| Crystal | Space group | Method | Result |
|---|---|---|---|
| Te2S3 | P21 | r²SCAN+rVV10 | energy of formation 0.0 eV per atom |
| Mn2Ru2RhSn | P-3m1 | r²SCAN | largest atomic moment 3.68 μB; magnetisation 0.00 T; size of the spin polarisation at Fermi level 0.00 %; lead of parallel spins over the best other order -37 meV per magnetic atom |